With r²SCAN, we obtain for CrAgTeF$_{2}$ [P4/mmm, tetragonal] an rms atomic displacement of silver per Cartesian direction at 298 K of 0.157 Å, an rms atomic displacement of chromium per Cartesian direction at 298 K of 0.080 Å, an rms atomic displacement of tellurium per Cartesian direction at 298 K of 0.109 Å and an rms atomic displacement of fluorine per Cartesian direction at 298 K of 0.123 Å. Calculations on AlAs$_{3}$O$_{9}$ [Cc, monoclinic] with r²SCAN (remark: signs depend on the cell's orientation) yield an e$_{11}$ of 0.00 C/m2, an e$_{12}$ of 0.11 C/m2, an e$_{13}$ of 0.01 C/m2, an e$_{15}$ of -0.01 C/m2, an e$_{24}$ of -0.11 C/m2 and an e$_{26}$ of 0.06 C/m2. Calculations on AlGaZnTe$_{4}$ [I$\bar{4}$, tetragonal] with HSE06 + spin-orbit coupling yield an equilibrium electron-hole pair density of the undoped crystal at 900 K of 1.5e+15 per cm³. With r²SCAN, we obtain for trigonal LiKSO$_{4}$ a largest longitudinal piezoelectric stress constant of 0.21 C/m2, a magnitude of the hydrostatic piezoelectric coefficient d$_{h}$ of 0.9 pC/N, a maximum thickness-mode electromechanical coupling coefficient k_t² of 1.1 %, a k²_max (thickness-shear mode) of 2.6 %, a largest effective e$_{31}$ of a substrate-clamped film of 0.18 C/m2 and an energy harvesting figure of merit in the optimum orientation of 0.69 GPa. Calculations on free holes in Ti$_{2}$BaO$_{5}$ [C2, monoclinic] with HSE06 + spin-orbit coupling yield an absolute Seebeck coefficient S(T = 900 K) at doping level N = 1e+18 cm⁻³ of 745 μV/K, an absolute Seebeck coefficient S(T = 900 K) at doping level N = 1e+19 cm⁻³ of 547 μV/K, an absolute Seebeck coefficient S(T = 900 K) at doping level N = 1e+20 cm⁻³ of 348 μV/K and an absolute Seebeck coefficient S(T = 900 K) at doping level N = 1e+21 cm⁻³ of 153 μV/K. With r²SCAN, we obtain for Ga$_{2}$MgGeN$_{4}$ [I$\bar{4}$2m, tetragonal] (at 600 K) a κ$_{L}$ along a in a single 100 nm grain of 17 W/mK, a grain-interior phonon thermal conductivity parallel to b at 100 nm grain size of 17 W/mK and a lattice contribution to the thermal conductivity along c within one grain of size 100 nm of 18 W/mK. Calculations on Cu$_{2}$Ba$_{2}$Te$_{2}$S [C2/m, monoclinic] with r2SCAN+rVV10 yield a gravimetric heat capacity at constant volume (298 K) of 0.246 kJ/(kg K). With r²SCAN, we obtain for Li$_{2}$Cs$_{2}$SiO$_{4}$ [P$\bar{1}$, triclinic] an rms atomic displacement of cesium per Cartesian direction at 298 K of 0.136 Å, an rms atomic displacement of lithium per Cartesian direction at 298 K of 0.117 Å, an rms atomic displacement of silicon per Cartesian direction at 298 K of 0.090 Å and an rms atomic displacement of oxygen per Cartesian direction at 298 K of 0.114 Å. Calculations on free holes in Ta$_{2}$La$_{3}$N$_{5}$Se$_{2}$ [I4/mmm, tetragonal] with r2SCAN + spin-orbit coupling (remark: The undoped crystal's own electrons and holes change the coefficient by 10 μV/K or more up to 10¹⁹ per cm³ at 600 K and up to 10²⁰ at 900 K, and the second set's often at heavier doping and lower temperature too. Those values, of which some even have their sign reversed, hang on the gap, and on giving electrons and holes the same relaxation time. r2SCAN usually makes a gap too narrow. HSE06 gives these bands a gap of 0.72 eV) yield a maximum S²σ/τ at 300 K for abs(S) ≥ 100 μV/K of 4.1 ×10¹⁰ W/(m K² s) and a maximum S²σ/τ at 600 K for abs(S) ≥ 100 μV/K of 14 ×10¹⁰ W/(m K² s). Calculations on Mg$_{2}$SrAs$_{2}$ [P$\bar{3}$m1, trigonal] with HSE06 + spin-orbit coupling yield a Seebeck tensor component S$_{aa}$ at 900 K without doping of -538 μV/K and an intrinsic S$_{cc}$(900 K) of 447 μV/K. Calculations on 6-MnP4 [P-1] with r2SCAN + spin-orbit coupling (remark: The undoped crystal's own electrons and holes change the coefficient by 10 μV/K or more up to 10¹⁸ per cm³ at 600 K and up to 10¹⁹ at 900 K, and the second set's often at heavier doping and lower temperature too. Those values hang on the gap, and on giving electrons and holes the same relaxation time. r2SCAN usually makes a gap too narrow. HSE06 gives these bands a gap of 1.61 eV) yield an equilibrium electron-hole pair density of the undoped crystal at 600 K of 4.7e+17 per cm³ and an equilibrium electron-hole pair density of the undoped crystal at 900 K of 9.2e+18 per cm³. With r²SCAN, we obtain for BiSc3Te2 [I4/mmm] a transition temperature T$_{c}$ calculated with μ* set to 0.10 of 2.4 K and a transition temperature T$_{c}$ calculated with μ* set to 0.16 of 0.90 K. Calculations on SnSrSeS [Pmm2, orthorhombic] with r2SCAN+rVV10 (remark: has imaginary modes; without LO-TO splitting) yield a highest optical phonon frequency at Γ of 215 cm⁻¹. Calculations on Au$_{3}$K$_{3}$Rb$_{4}$O$_{2}$ [Immm, orthorhombic] with r²SCAN yield an energy above hull (E$_{hull}$) of 27 meV atom⁻¹, an E$_{coh}$ per atom of 2.50 eV per atom, a density of 4.51 g cm⁻³ and a formation energy with SOC of -0.674 eV per atom. Calculations on CuCo2(PO4)2 [P-1] with r2SCAN+U yield an energy above hull (E$_{hull}$) of 0.0 meV atom⁻¹ and a density of 4.26 g cm⁻³. Calculations on InSbSe [Cm] with r2SCAN+rVV10 and r2SCAN (remark: signs depend on the cell's orientation) yield an e$_{11}$ of -0.13 C/m2, an e$_{12}$ of 0.05 C/m2, an e$_{13}$ of 0.00 C/m2, an e$_{15}$ of -0.27 C/m2, an e$_{24}$ of -0.52 C/m2 and an e$_{26}$ of -0.14 C/m2.